DFT results

- AlPSe$_{3}$ (space group R3), freestanding sheet, 2-layer: DFT-LDA harmonic mean of the directional hole effective masses 0.349 m_e
- MgCdHgTe3 (space group Cm): SCAN+rVV10 harmonic mean of the directional hole effective masses 0.188 m_e
- LiAgAl$_{2}$Se$_{4}$ (space group I-4): BEEF-vdW harmonic mean of the directional hole effective masses 1.533 m_e
- AlGa3P2Sb2 (space group Pm): r2SCAN meta-GGA (remark: doubtful: the gap is so narrow that the bands may be inverted) harmonic mean of the directional hole effective masses 0.144 m_e
- WSSe (space group Pnma), freestanding sheet, 1-layer: r2SCAN+D3(BJ) harmonic mean of the directional hole effective masses 0.410 m_e
- K2HfF6 (space group P-62m): DFT (PBEsol) (remark: doubtful) harmonic mean of the directional hole effective masses 7.786 m_e
- ordered HfS$_{1.4}$Se$_{0.6}$ (space group Cm), freestanding sheet, 2-layer: rVV10 harmonic mean of the directional hole effective masses 0.242 m_e
- Mg$_{6}$Zn$_{2}$SeS$_{5}$Te$_{2}$ (space group Fmm2): DFT (PBEsol) harmonic mean of the directional hole effective masses 0.600 m_e, energy relative to the composition-weighted average of Mg$_{3}$ZnSe$_{3}$Te and Mg$_{3}$ZnS$_{3}$Te in their Pmm2 forms 4.871 meV atom⁻¹